First-principles data

Task: estimate the HSE06-D3(BJ) on r2SCAN+rVV10 geometries result for a parallel bilayer of GaSe-type AlSe on HfSe2 midway between AbC AbbA and AbC BccB stacking (anion positions in capital letters, lowest plane first, strained to remove the lattice mismatch) (remark: not checked against measurements; sensitive to the layer spacing, which this method didn't relax).
Answer: energy relative to AbC AbbA stacking 30.91 meV per unit cell

Task: estimate the r2SCAN+rVV10 result for a parallel bilayer of GaSe-type AlS on HfS2 with its upper layer shifted 5/6 of the cell's long diagonal from AbC CaaC stacking (planes lettered upward from the bottom, anions in caps, common lattice by strain, AbC AbbA at slide fraction 1/3) (remark: not checked against measurements).
Answer: energy relative to AbC AbbA stacking 41.58 meV per unit cell, vertical distance between the nearest atomic planes of adjacent layers 3.482 Å and ΔV (top vacuum − bottom vacuum) 84.1 mV

Q: What does r2SCAN+rVV10 give for a parallel bilayer of GaSe-type AlSe on PtSe2 midway between AbC AbbA and AbC BccB stacking (anion positions in capital letters, lowest plane first, strained to remove the lattice mismatch) (remark: not checked against measurements)?
A: The energy relative to AbC AbbA stacking is 13.22 meV per unit cell, the vertical distance between the nearest atomic planes of adjacent layers is 3.353 Å and the ΔV (top vacuum − bottom vacuum) is 173.1 mV.